PtTa/amorphous HfSiO4 stack by r2SCAN (remark: a learned potential made the glass) -> work function of the metal surface exposed by separating the interface 4.246 eV, rigid work of separation 1.557 J/m2